When Tl2Cu3FeSe4 in P42/mcm is calculated with a test of r2SCAN+rVV10's magnetic order (no splitting calculated), the average altermagnetic spin splitting (HSE06) is 0.000 eV.